r2SCAN+rVV10 predicts that a ferroelectric Pca2_1 Hf0.5Zr0.5O2(001) film sandwiched between Mo(110) electrodes under short-circuit conditions (4 cation planes thick, ordered alloy, bcc Mo strained to fit the film, abrupt single-domain model, polarization counted from cubic fluorite, at the interface that the polarization points toward) (remark: not checked against measurements; the film reconstructed here) has a surface density of contacts between the film's O and the electrode's Mo of 11.4 per nm², a shortest O(film)–Mo(electrode) distance of 2.11 Å, an interatomic distance averaged over O(film)···Mo(electrode) contacts of 2.17 Å, a surface density of contacts between the film's Hf and the electrode's Mo of 13.9 per nm², a shortest Hf(film)–Mo(electrode) distance of 2.79 Å and an interatomic distance averaged over Hf(film)···Mo(electrode) contacts of 3.28 Å.